Computed values

compound  system  method  remark  min. d(Si–Mo), adsorbate Si to surface Mo [Å]
Si2H6 adsorbed on bare Mo(110)  coverage 0.89 per nm², intact  RPBE  partly dissociated, with a bond stretched by over 18%; at best metastable, as a reacted form is lower in r2SCAN+rVV10  2.50